First-principles data

crystal, symmetry, system, functional, remark, result
"cyclo[CH(SiI₃)CHCHCHCH]_ads → Cp_ads + SiI₃_ads on PtSi(011) (Si termination, b < a < c)", -, -, rev-vdW-DF2, this method missed its lab check, activation energy from the adsorbed reactant 1.25 eV; ETS relative to the gas-phase reactant -1.09 eV
low-density amorphous structure of InGaZnO₄ at 5.53 grams per cubic centimetre, -, "Ga atom (bonded to 4 O; 2.77 Å from the defect) at interstitial H (charge +1; as a hydroxyl; nearest metals Ga at 2.4 Å, In at 2.7 Å, Ga at 2.8 Å, Zn at 2.9 Å and In at 3.5 Å)", r²SCAN, such values missed their lab check; a learned potential made the glass, ⁷¹Ga QCC (C_Q) 13.4 MHz; quadrupolar asymmetry parameter ηQ 0.58
In₂O₃ in the amorphous state, -, "O atom (bonded to 4 In; 2.83 Å from the defect) (the higher in shift of 2 such) at an O vacancy holding one H (charge +1; as H on metal; the missing O was bonded to 4 In; nearest metals In at 1.9 Å, In at 2.2 Å, In at 2.3 Å, In at 2.5 Å and In at 3.7 Å)", r²SCAN, "not checked against measurements; a learned potential made the glass; without the cell's charged background, about 0.2 eV higher per unit of positive charge; with the core hole its sign may differ", "initial-state O 1s binding energy relative to the average for oxygen in the defect-free film 0.30 eV; ΔEB(O 1s, initial state) with respect to the same site in the defect-free cell 0.09 eV"
gallium arsenide GaAs, "F-43m, #216", "ordered substitutional alloy with Be occupying 1/8 of the Ga sites, Ga₇BeAs₈ (F-43m), uncharged cell, pure shear stress on (111) along [11-2], other stresses zero", r²SCAN, -, Be-As bond length (most elongated bond of this type) under a shear strain of 17.5% 2.332 angstrom; Be-As bond length (most elongated bond of this type) under a shear strain of 21% 2.347 angstrom; Be-As bond length (most elongated bond of this type) under a shear strain of 24.5% 2.364 angstrom; Be-As bond length (most elongated bond of this type) under a shear strain of 28% 2.383 angstrom; Be-As bond length (most elongated bond of this type) under a shear strain of 31.5% 2.403 angstrom; Be-As bond length (most elongated bond of this type) under a shear strain of 35% 2.426 angstrom
V_O + H near the interface of a-Al₂O₃ on a-InGaZnO₄, -, 6.6 Å from interface 2 on the amorphous InGaZnO₄ side, HISS, one site in one model; the glass itself may hold the carrier; the passivant doesn't stay bonded at the defect; includes a wider rearrangement of the stack; the same calculation in HSE06 missed its lab check, thermodynamic charge-state transition energy (+3/+1) measured from the valence band top of amorphous InGaZnO₄ 3.14 eV
GeH₄ on an a-SiO₂ surface with an OH density of 4.1 nm⁻², -, "adsorbed as the whole molecule, 0.69 per square nanometre", HSE06-D3//r²SCAN+rVV10, "the same calculation in r2SCAN+rVV10 missed its lab check; one small patch, and a learned potential made the glass; the surface is metastable, as it has a lower form", adsorption energy E_ads (negative = exothermic) -0.42 eV
amorphous Al2O3 with 7.2 OH per nm², -, "etch step *Al + *OH + HCl(g) + H2O(g) → *Al-Cl + H2O(g) + H2O(g) (HCl turning OH into H2O, with H2O as the proton's relay), 1.11 nm² cell", r²SCAN+rVV10, "not checked against measurements; a barrierless path may exist; a higher saddle may lie on the way; one patch of a glass that a learned potential made; other bonds change too; the saddle covers only a later part of the step; the saddle covers only part of the step; the saddle may be that of another motion; the surface is metastable, as it has a lower form", "activation energy of the reverse reaction, measured from the adsorbed products 0.26 eV"
"near-interfacial V_O in an amorphous Al₂O₃/InGaZn₄O₇ bilayer, both layers amorphous", -, "0.2 Å into the amorphous Al2O3 from interface 1, total charge 0, reaction: the O vacancy + H2 → 2 H on its cations", RPBE + transition-state theory with a kT/h prefactor, one path at one site in one model; not checked against measurements, "lg(kf/s⁻¹), ZPE-corrected, at 125 °C 2.6; lg(kf/s⁻¹), ZPE-corrected, at 400 °C 7.1; log10(k_rev/s⁻¹) with zero-point energy correction at 125 °C -0.8; log10(k_rev/s⁻¹) with zero-point energy correction at 400 °C 5.0"
"Y-doped polar orthorhombic (Pca2_1) HfO₂ with Y on 6.25% of cation sites, compensating vacancies on 1.56% and uncompensated vacancies on 3.12% of the O sites", -, "mechanically free, single Hf₃₀Y₂O₆₁ SQS, monodomain, long axis as 1, polarization as 3, sign of P taken from the fluorite reference", r²SCAN+rVV10, not checked against measurements; an electronic state is unsure, "d33 -3.0 pm/V; d31 -1.6 pm/V; d32 -1.7 pm/V; d15 -1.8 pm/V; d24 6.1 pm/V; d33,f piezo coefficient of a clamped thin film (c-axis direction) -4.10 pm/V"
(22-41)[1-100] symmetric tilt grain boundary in hcp Zr, -, -, r²SCAN, not checked against measurements; r2SCAN puts another bulk phase lower; may depend on the cell's size; the boundary is a wide layer, ideal work of separation 3.04 J m⁻²
wurtzite-type Al₀.₆₇Sc₀.₃₃N with yttrium substituted on 16.7% of the cation sites, -, "(0001) film, equibiaxial strain -3%, one SQS realization, cell contents Al₂₄Sc₁₆Y₈N₄₈", r²SCAN+rVV10, -, average Bader charge of Al 2.49 e; average Bader charge of Sc 1.87 e; average Bader charge of Y 1.95 e; average Bader charge of N -2.19 e
"In-Ga-Zn oxide (amorphous, 5:1:3 metal atomic ratio)", -, "Ga atom (neighbours O at 1.90, 1.92, 1.96 and 1.99 Å; H at 1.74 Å; nearest metal In at 3.07 Å; 1.74 Å from the defect) at an O vacancy holding one H (charge +1; as H on metal; the missing O was bonded to 3 In and 1 Ga; nearest metals Ga at 1.8 Å, In at 2.2 Å, In at 2.3 Å, In at 2.3 Å and In at 3.4 Å)", r²SCAN, "such values missed their lab check; a learned potential made the glass; the sign means little, as η is near 1", ⁷¹Ga QCC (C_Q) -21.9 MHz; quadrupolar asymmetry parameter ηQ 0.92